Compound; Space group; Case; Functional; Remark; Result
HfZrO₄; No. 7; Ti-H pair (Ti_Hf–Hᵢ), polar orthorhombic phase, Hf and Zr in alternate (001) planes, charge 0, C1 symmetry, atom: the defect's H, with 1 O, 1 Ti and 1 Zr as neighbours; r2SCAN meta-GGA; -; "highest single-atom vibrational wavenumber with all other atoms frozen 3514 cm-1; middle principal Einstein frequency of the atom with the rest of the lattice held fixed 874 cm-1; lowest principal Einstein frequency of the atom with the rest of the lattice held fixed 748 cm-1"
4H-SiC; No. 186; Ti-vacancy pair (Ti_Si–V_C), most stable geometry for each charge state; r2SCAN meta-GGA; not checked against measurements; "algebraically smallest eigenvalue of Pij, the elastic dipole tensor, in the +1 charge state with EF at the valence-band edge (positive if the crystal expands) -2.0 eV; middle principal elastic dipole moment at charge +1, Fermi level at VBM (sign convention: positive expands the crystal) -0.8 eV; P_max(q = +1, EF = E_VBM), largest eigenvalue of the elastic dipole tensor (positive = expansion) 7.7 eV"
clean GaN(101̄0); -; ordered monolayer of the carboxylic acid C13H26O2 (R-COOH → RCOO* + H*, R = dodecyl, H* on a surface anion), coverage 4.06 molecules nm⁻², 2 per surface cell; rev-vdW-DF2; -; "n(gauche) for the tail bonds 0 per cell; average number of bonds between adsorbate and surface, Nb 1.5 per molecule; mean d(O_mol–Ga_surf) 1.95 Å"
otherwise H-passivated Ge(001)-2×1 surface; -; reaction Si2Cl6(g) → SiCl3* + SiCl3* (dissociative adsorption) at the two atoms of one dimer (bare Ge and bare Ge), periodic surface cell, 2.56 nm²; transition-state theory on HSE06-D3(BJ)//r2SCAN+rVV10 with a ωB97M-V cluster correction; "r2SCAN+rVV10 missed its lab check on barriers; a higher saddle may lie on the way; a lower path may exist; other bonds change too"; "log10 of the reaction rate per free site in s⁻¹ from the gas at 1 Torr and 300 °C -3.0; log10 of the reaction rate per free site in s⁻¹ from the gas at 1 Torr and 400 °C -2.5; log10 of the reaction rate per free site in s⁻¹ from the gas at 1 Torr and 500 °C -2.1"
gaseous Mg(iPr-amd)2; -; name: bis(N,N'-diisopropylacetamidinato)magnesium; binary-encounter-Bethe (BEB) theory on G0W0 levels//ωB97X-D3(BJ); this method missed its lab check; σ_max (total electron-impact ionization) 58.6 Å²
amorphous indium-gallium oxide (3:1 In:Ga); -; O atom (bonded to 3 In and 1 Ga at 1.86 to 2.33 Å), pristine structure from quench run 7; HSE06 on r2SCAN geometries; "such values missed their lab check; a learned potential made the glass"; C_Q(¹⁷O) -2.23 MHz
Mn at the Σ = 19 (331)[11̄0] symmetric tilt boundary in face-centered cubic Cu; -; 0.9 solutes per nm² of boundary; DFT (PBEsol); the same calculation in r2SCAN missed its lab check; segregation energy at the most stable site, relative to the most stable site in bulk Cu (negative = bound) -0.16 eV
interstitial H near the interface of pseudomorphic In0.5Ga0.5As on InP(001); -; 7.0 Å into the InP from interface 1, bonded to 1 P at charge +1, bonded to 1 In at charge -1; HSE06 hybrid DFT; "one site in one model; one charge is only metastable; its depth differs with its charge; this method missed its lab check"; "energy of the +1/-1 transition level relative to the valence-band edge of InP 1.30 eV; trap level (+1/-1) below EC of InP 0.02 eV; energy of the 0/-1 transition level relative to the valence-band edge of In₀.₅Ga₀.₅As 0.52 eV; trap level (0/-1) below EC of In₀.₅Ga₀.₅As -0.01 eV; energy of the 0/-1 transition level relative to the valence-band edge of InP 0.99 eV; trap level (0/-1) below EC of InP 0.34 eV"
diffusion of the pair of substitutional Cu and a vacancy on Si sites along the (103)[010] symmetric tilt grain boundary in C11b WSi2; -; -; RPBE; not checked against measurements; "migration barrier along [010] 1.71 eV; migration barrier along [3̄01] 2.76 eV; migration barrier along the easiest direction, referenced to bulk 1.16 eV; migration barrier in the easiest direction minus the bulk's, plus the segregation energy -0.90 eV"
intermediate 1 in the cleavage of the Si-Si bond of SiH₂(SiH₃)-SiH₃, a cluster model of silicon, by HF₂⁻ in water; -; "no further explicit waters, etchant at 1 mol/L, associative path; at this point: adduct"; B3LYP-D4/C-PCM; -; "d(Si–Si) for the bond to the leaving group 2.341 Å; silicon–fluorine distance in the new bond 1.762 Å; new bond–leaving group bond angle 97 degrees"
amorphous ZrSiO4; -; reaction Zr-O + NH3 → Zr-NH2 + H-O of one molecule with one Zr-O bond, at one 1.93 Å bond picked for a low transition state and for a low product, with the attacked Zr bonded to 7 O, and the leaving O to 2 Zr at an angle of 116° to the bond; r2SCAN+rVV10; "barely checked against measurements; a learned potential made the glass; other bonds change too; probably about 0.2 eV too low, to judge by coupled cluster on molecules; the search is unsure in glasses with a metal; the attacked bond doesn't fully break"; "transition-state energy relative to the gas-phase molecule and pristine glass 0.02 eV; reaction barrier measured from the molecule's most stable state beside the bond 0.84 eV"
Ga vacancy near the SiO₂/GaN(11̄00) interface; -; 4.3 Å into the GaN from interface 2, site bonded to 4 N; HSE06 hybrid DFT; "one site in one model; a metastable level; the defect moves or rebonds away from this site; this method missed its lab check; includes rebonding"; "optical (vertical) defect level for charge +1 → 0, referenced to the valence band edge of GaN 3.48 eV; reorganization energy in the final charge state, q = +1 → 0 2.58 eV; optical (vertical) defect level for charge 0 → +1, referenced to the valence band edge of GaN 0.13 eV; reorganization energy in the final charge state, q = 0 → +1 0.77 eV; 1D configuration coordinate offset ΔQ, charge states +1/0 13.2 amu^½ Å"